Calculated properties

Compound; Space group; System; Theory; Result; expt.
In3Ga2AlN6; P3m1, No. 156; -; r2SCAN; "calculated widest gap in the density of states around E_F 0.815 eV; calculated electronic gap between occupied and empty levels 0.815 eV"; -
ScCu2InO4; C2/m, No. 12; ε_biaxial = -0.75%, strain plane (001) in the ordered-cell basis; PBEsol; "calculated widest gap in the density of states around E_F 1.200 eV; calculated electronic gap between occupied and empty levels 1.200 eV"; -
ordered HgTe0.75Se0.25; P-43m, No. 215; neutral antisite Se on the Hg sublattice (SeHg), 32-atom host supercell; PBE0; "calculated widest gap in the density of states around E_F 1.370 eV; calculated electronic gap between occupied and empty levels 1.370 eV"; -
SiGe; P-6m2; -; HSE03; "calculated widest gap in the density of states around E_F 0.578 eV; calculated electronic gap between occupied and empty levels 0.578 eV"; Si0.5Ge0.5 (alloy, amorphous): optical gap = 1.45 eV (film, hydrogenated a-Si,Ge:H, about 50 at.% Ge, glow discharge, Tauc plot)
ordered Cd0.5Zn0.5Te; P-4m2, No. 115; Ga on the Cd site (GaCd), on 1 of 8 sublattice sites; PBEsol; "calculated widest gap in the density of states around E_F 0.473 eV; calculated electronic gap between occupied and empty levels 0.000 eV"; -
BiSeI; Pnma, No. 62; -; HSE06@PBE; "calculated widest gap in the density of states around E_F 2.197 eV; calculated electronic gap between occupied and empty levels 2.197 eV"; optical gap = 1.28 eV (optical absorption)
Ca4Sb2Se; P-6m2, No. 187; -; PBEsol; "calculated widest gap in the density of states around E_F 1.061 eV; calculated electronic gap between occupied and empty levels 1.061 eV"; -
PbF2; R-3m, No. 166; Bi on the Pb site (BiPb), 25% Bi doping, -3% biaxial strain in the (111) plane; HSE06; "calculated widest gap in the density of states around E_F 3.911 eV; calculated electronic gap between occupied and empty levels 0.822 eV; total spin magnetic moment of the cell 1 Bohr magnetons; maximum site-projected spin moment 0.583 Bohr magnetons"; undoped PbF2 (cubic, Fm-3m): band gap = 5.0 eV